[HSE06 + SOC] LiBaP [No. 194]: undoped carriers of each sign (900 K) = 4.1e+15 per cm³
[r²SCAN + SOC] K4BeAs2 [R-3m] (remark: The undoped crystal's own electrons and holes change the coefficient by 10 μV/K or more up to 10¹⁸ per cm³ at 900 K, and the second set's often at heavier doping and lower temperature too. Those values hang on the gap, and on giving electrons and holes the same relaxation time. r2SCAN usually makes a gap too narrow. HSE06 gives these bands a gap of 1.55 eV; The holes are so heavy that they may hop rather than move in bands, which the calculation assumes): undoped carriers of each sign (900 K) = 4.6e+16 per cm³
[r²SCAN + SOC] BaSr2As2 [No. 164]: undoped carriers of each sign (900 K) = 1.5e+16 per cm³
[r²SCAN + SOC] ZrSnTe [P4/nmm] (remark: The undoped crystal's own electrons and holes change the coefficient by 10 μV/K or more up to 10²⁰ per cm³ at 300 K, up to 10²¹ at 600 K and up to 10²¹ at 900 K, and the second set's often at heavier doping and lower temperature too. Those values hang on the overlap, and on giving electrons and holes the same relaxation time. r2SCAN can close a real gap. HSE06 gives these bands no gap): undoped carriers of each sign (300 K) = 2.1e+20 per cm³, undoped carriers of each sign (600 K) = 3.5e+20 per cm³, undoped carriers of each sign (900 K) = 5.2e+20 per cm³
[r²SCAN + SOC] PdF4 (palladium(IV) fluoride) [No. 43] (remark: The undoped crystal's own electrons and holes change the coefficient by 10 μV/K or more up to 10¹⁹ per cm³ at 900 K, and the second set's often at heavier doping and lower temperature too. Those values hang on the gap, and on giving electrons and holes the same relaxation time. r2SCAN usually makes a gap too narrow. HSE06 gives these bands a gap of 2.97 eV; The holes are so heavy that they may hop rather than move in bands, which the calculation assumes): undoped carriers of each sign (600 K) = 9.6e+15 per cm³, undoped carriers of each sign (900 K) = 1e+18 per cm³
[HSE06 + SOC] Ba3SnP3 [No. 14]: undoped carriers of each sign (900 K) = 3.9e+16 per cm³
[r²SCAN + SOC] CaGe2 (calcium digermanide) [No. 186] (remark: The undoped crystal's own electrons and holes change the coefficient by 10 μV/K or more up to 10²⁰ per cm³ at 300 K, up to 10²⁰ at 600 K and up to 10²⁰ at 900 K, and the second set's often at heavier doping and lower temperature too. Those values, of which some even have their sign reversed, hang on the overlap, and on giving electrons and holes the same relaxation time. r2SCAN can close a real gap. HSE06 gives these bands no gap): undoped carriers of each sign (300 K) = 2.2e+20 per cm³, undoped carriers of each sign (600 K) = 2.4e+20 per cm³, undoped carriers of each sign (900 K) = 2.8e+20 per cm³
[r²SCAN + SOC] MgHgSn2As4 [I-4] (remark: The undoped crystal's own electrons and holes change the coefficient by 10 μV/K or more up to 10¹⁸ per cm³ at 300 K, up to 10¹⁹ at 600 K and up to 10²⁰ at 900 K, and the second set's often at heavier doping and lower temperature too. Those values, of which some even have their sign reversed, hang on the gap, and on giving electrons and holes the same relaxation time. r2SCAN usually makes a gap too narrow. HSE06 gives these bands a gap of 0.41 eV): undoped carriers of each sign (300 K) = 1.1e+17 per cm³, undoped carriers of each sign (600 K) = 1.1e+18 per cm³, undoped carriers of each sign (900 K) = 3.6e+18 per cm³
[HSE06 + SOC] In4GeSb2Te [No. 121]: undoped carriers of each sign (300 K) = 8.7e+15 per cm³, undoped carriers of each sign (600 K) = 2.7e+17 per cm³, undoped carriers of each sign (900 K) = 1.2e+18 per cm³
[HSE06 + SOC] TiFeCoAl [No. 216]: undoped carriers of each sign (900 K) = 7.2e+16 per cm³
[HSE06 + SOC] K2NaGaAs2 [No. 72]: undoped carriers of each sign (900 K) = 3.4e+15 per cm³
[r²SCAN + SOC] TlTbTe2 [No. 166] (remark: The undoped crystal's own electrons and holes change the coefficient by 10 μV/K or more up to 10¹⁸ per cm³ at 900 K, and the second set's often at heavier doping and lower temperature too. Those values hang on the gap, and on giving electrons and holes the same relaxation time. r2SCAN usually makes a gap too narrow. In the DFT code and without spin-orbit coupling, HSE06 gives these bands a gap of 0.94 eV): undoped carriers of each sign (600 K) = 9.2e+16 per cm³, undoped carriers of each sign (900 K) = 1.3e+18 per cm³
[r²SCAN + SOC] MgZnPtO4 [No. 74]: undoped carriers of each sign (900 K) = 2.1e+16 per cm³
[HSE06 + SOC] TaPtAl [No. 216]: undoped carriers of each sign (600 K) = 1.9e+15 per cm³, undoped carriers of each sign (900 K) = 1.4e+17 per cm³
[HSE06 + SOC] Ca3InAs2N [No. 71]: undoped carriers of each sign (300 K) = 7.3e+17 per cm³, undoped carriers of each sign (600 K) = 3.6e+18 per cm³, undoped carriers of each sign (900 K) = 1.1e+19 per cm³
[r²SCAN + SOC] CsLaZnTe3 [No. 63]: undoped carriers of each sign (900 K) = 1.9e+15 per cm³